Computed values

At the PBEsol level, Sc2CS(11-20) [P6_3/mmc] (5.1-Å-thick slab) shows a surface energy of 1.98 J/m².

At the SevenNet-l3i5 (machine-learned potential) level, LaNiSiN(100) [P4/nmm] (9.5-Å-thick slab) shows a surface energy of 0.99 J/m².